Computed values

| compound | space group | functional | remark | formation energy [eV/atom] | experiment |
|---|---|---|---|---|---|
| Ag1 Mg1 Pd1 Zr1 | F-43m, No. 216 | TM | - | -0.34 | - |
| chalcopyrite CdGeP2 | I-42d, No. 122 | LAK | doubtful: it includes the strain energy of another functional's geometry | -0.19 | formation enthalpy = -97.2 kJ/mol |
| Ca1 Pb2 S5 Sn2 | Imm2, No. 44 | r2SCAN meta-GGA | - | -0.92 | - |
| Au3 Ta1 Zn2 | P4/mmm, No. 123 | r2SCAN meta-GGA | - | -0.17 | - |
| Ga2Al2N3P | Cm | rSCAN | doubtful: it includes the strain energy of another functional's geometry | -0.77 | - |
| Ba1 Ga1 N1 | P4/nmm, No. 129 | MACE-MPA-0 (machine-learned potential) | - | -0.49 | - |
| Al1 Ga1 O1 S3 Zn1 | P1, No. 1 | r2SCAN meta-GGA | - | -1.33 | - |
| Au2 S2 Si1 Te2 Zn1 | C2, No. 5 | vdW-DF-C09 | - | -0.13 | - |
| ordered La3Zn2Al0.5In0.5 | I4/mmm, No. 139 | AM05 | doubtful: it includes the strain energy of another functional's geometry | -0.28 | - |
| ordered Sn0.5Ge0.2Si0.3 | Imm2, No. 44 | r2SCAN meta-GGA | - | 0.13 | - |
| Co2 O7 P2 | C2/m, No. 12 | r2SCAN meta-GGA | - | -1.98 | - |
| NbW3RuC5 | P3m1 | DFT (PBEsol) | - | -0.09 | - |
| Ag1 Li1 O1 | F-43m, No. 216 | r2SCAN meta-GGA | - | -0.72 | - |
| Pt2ZnGa2 | P-3m1 | WC | - | -0.56 | - |
| Mn1 Pb1 Pd2 | Fm-3m, No. 225 | DFT-LDA | - | -0.01 | - |
| Ba2 Bi1 Rb2 Sb1 | P-4m2, No. 115 | DFT (PBEsol) | - | -0.67 | - |
| Ca1 F6 In1 V1 | P312, No. 149 | DFT (PBEsol) | - | -2.88 | - |
| Hg1 S2 Sn1 | P-3m1, No. 164 | r2SCAN meta-GGA | - | -0.35 | - |
| ordered La3Tl2Al0.5Ga0.5 | C2/m, No. 12 | r2SCAN+SOC | - | -0.55 | - |
| RuCuAl2 | Cmmm | HSE06 hybrid DFT | doubtful: it includes the strain energy of another functional's geometry | -0.63 | - |
| Cd1 F6 Li1 Rb1 | P312, No. 149 | MS2 | doubtful: it includes the strain energy of another functional's geometry | -1.87 | - |
| Al1 Fe2 Si1 | P4/mmm, No. 123 | SCAN | - | -0.44 | - |
| Pd1 Pt1 Rh1 Zr1 | Pmmm, No. 47 | HSE06 hybrid DFT | - | -1.04 | - |
| ordered Cd0.75Zn0.25S0.75Te0.25 | R3m, No. 160 | DFT (PBEsol) | - | -0.57 | - |